DFT results

- V_O with NH added, near the amorphous HfO2/amorphous In2O3 interface, 1.3 Å from interface 1 on the amorphous In2O3 side: HISS (remark: one site in one model; shallow levels aren't counted; the passivant doesn't stay bonded at the defect; the defect moves or rebonds away from this site; includes a wider rearrangement of the stack; a more oxidized form may be more stable; its depth differs with its charge) stable charge state at the VBM of amorphous In2O3 6 e